First-principles data

hexagonal ThRh₃B (P6₃/mmc, hexagonal)
functional: DFT (r2SCAN)
theoretical density: 11.79 g/cc
formation energy ΔEcp relative to the most competing phases: 103 meV/atom
energy of cohesion: 6.51 eV per atom
DOS at EF: 0.04 per eV per atom